{"compound": "clean TiN(100)", "system": "inhibitor layer of 1,3-dimethylimidazol-2-ylidene (bound by IMe → C5H7N2* + ½ H2), 1.78 nm² supercell", "method": "r2SCAN+rVV10", "remark": "this method missed its lab check on layers' densities and losses", "number of molecules per unit area at saturation (until sites run out or further molecules gain over 0.5 eV less than the first) [molecules per nm²]": 3.4}
{"compound": "bare tungsten(110)", "system": "inhibitor layer of hexamethyldisilazane (bound by SiMe3(NHSiMe3) → Si2C6H18N* + ½ H2), 1.48 nm² supercell", "method": "optB88-vdW//r2SCAN+rVV10", "remark": "r2SCAN+rVV10 missed its lab check on layers' densities and losses; a molecule has in effect broken", "number of molecules per unit area at saturation (until sites run out or further molecules gain over 0.9 eV less than the first) [molecules per nm²]": 2.0}